We ran PBEsol+D3 on Be2Li2CTe [P4mm, No. 99] and found that its density of electronic states g(E) within roughly 0.2 eV on either side of the Fermi level is 0.167 states/eV per atom.